First-principles data

MACE-MPA-0 (machine-learned potential) run on AlGa3Mn4 (Pmmm) (remark: without LO-TO splitting) finished: highest zone-center phonon = 277 cm⁻¹
GW (G₀W₀@PBE) run on VCoSi (F-43m), +1% uniaxial strain along [001] finished: calculated band gap = 0.84 eV
DFT-PBEsol run on HgPb3Se4 (R3m), lattice parameters set to Cd3HgSe4 values finished: mean distance to the nearest neighbour = 2.758 Å, mean distance from the Pb site to its 4 nearest neighbours = 2.811 Å
PW91 run on La2ScAlO6 (P4/mmm) finished: electron effective mass = 0.65 electron masses
BLYP run on PdTe2 (P-3m1), P = 6 GPa (remark: without LO-TO splitting) finished: highest zone-center phonon = 176 cm⁻¹
DFT-r2SCAN run on Na3InF6 (Fm-3m) finished: volume = 14.8 Å³ per atom
SevenNet-0 (machine-learned potential) run on HgSbO2 (R-3m) (remark: doubtful: it relaxed to a cell whose proportions differ from the given one's by over 8%) finished: shear modulus (Hill average) = 8.92 GPa, Young's modulus (Hill average) = 22.52 GPa, elastic constant C11 = 89.28 GPa, elastic constant C12 = 24.00 GPa, elastic constant C13 = 3.56 GPa, elastic constant C33 = 4.35 GPa
DFT-r2SCAN run on CaRuO3 (Imma) finished: calculated band gap = 0.00 eV; vs expt.: CaRuO3 (Pnma): band gap 0 eV (a metal, no gap)